Computed values

When Mn2Co3Ga in Cmmm is calculated with DFT (r2SCAN), the magnetic moment is 0.0 μB/atom.
We ran DFT (r2SCAN) on Ga15NiSi16O48 in P31m (remark: the magnetic order is undecided) and found that its magnetic moment is 0.0 μB/atom.
We ran DFT (r2SCAN) on Sn24CuPb7Te32 in R3m and found that its magnetic moment is 0.0 μB/atom.
We ran DFT (r2SCAN) on γ-Ti3O5 and found that its magnetic moment is 0.2 μB/atom.